| Crystal | Symmetry | System | experiment | Theory | Remark | Result |
|---|---|---|---|---|---|---|
| AuCu2In | I-4m2 | neutral In-on-Au antisite, 36-atom cell, from the pure elements | - | r²SCAN | - | defect formation energy 0.79 eV |
| Ti₃FeIr₂ | P4/mmm | (110) surface plane, 8.2 Å thick | - | PBEsol | - | surface energy 2.54 J m-2 |
| indium monoarsenide | - | neutral As vacancy (V_As), simulation box of 32 atoms | - | PBEsol | doubtful | total spin magnetic moment of the cell 0.275 Bohr magnetons; highest spin magnetic moment among all atomic sites 0.011 Bohr magnetons |
| InGaAl₃Sb₅ | Imm2 | (010) surface plane, 8.8 Å thick | - | r²SCAN | - | calculated minimum vertical band gap 1.018 eV |
| Co3Ga3Ge | R-3m | neutral Co-on-Ge antisite, 28-atom cell | - | r²SCAN | - | mean radial displacement of the defect's first coordination shell (positive outward) 0.039 Å; largest displacement magnitude among host-lattice atoms 0.094 Å |
| Au₁₂CuIn₃ | Amm2 | neutral N in an interstitial position (Nᵢ), simulation box of 32 atoms | - | HISS | - | density of states within about 0.4 eV of the Fermi energy 0.234 states/eV per atom |
| LaOAt | - | two-dimensional (2D) nanosheet | - | HSE12 | - | IP 6.78 eV |
| silver indium ditelluride | I-42d | substitutional Y on the Ag site (Y_Ag), sublattice concentration 1/8 | - | vdW-DF2 | - | calculated E_LUMO − E_HOMO 0.000 eV |
| BaMgPdAl | R3m | (11-20) surface plane, 4.5 Å thick | - | r²SCAN | - | surface energy 0.77 J m-2 |
| TaMoRh3Co3 | P-6m2 | neutral Co vacancy, 24-atom cell | - | HSE06 | - | density of states within about 0.4 eV of the Fermi energy 0.369 states/eV per atom; degree of spin polarisation around E_F -17.97 %; total spin magnetic moment of the cell 14.02 Bohr magnetons; highest spin magnetic moment among all atomic sites 1.935 Bohr magnetons |
| NaMnSi₂O₆ | C2/c | substitutional Sn on the Mn site (Sn_Mn), sublattice concentration 1/4 | - | HSE06 | - | calculated largest gap near E_F 2.098 eV; calculated E_LUMO − E_HOMO 2.098 eV; total spin magnetic moment of the cell 13 Bohr magnetons; highest spin magnetic moment among all atomic sites 4.337 Bohr magnetons |
| Sn₂Ge₂BSi₇ | P1 | dopants close together | - | PBEsol | doubtful: the reference from which the result counts may be unsound | pair association energy (negative favors association) 0.773 eV |
| Fe₇GaAl₄ | P-3m1 | (10-10) surface plane, 3.5 Å thick | - | PBEsol+DMFT | - | largest long-lived d-shell local moment in the paramagnetic state 2.045 Bohr magnetons; max. d-shell μ_inst 2.460 Bohr magnetons |
| titanium(IV) oxide | Pnma | (001) surface plane, 4.5 Å thick | TiO2 (rutile, P42/mnm): electron affinity = 4 eV | PBEsol | - | EA 4.19 eV |
| La₆Bi₂AsTe₃ | P-1 | substitutional Ge on the Bi site (Ge_Bi), sublattice concentration 1/6 | - | r2SCAN+SOC | - | density of states within about 0.4 eV of the Fermi energy 0.425 states/eV per atom |
| Co8N | Fm-3m | (111) surface, 4.1 Å film | - | HSE06 | doubtful: it includes the strain energy of another functional's geometry | surface energy 1.85 J m-2 |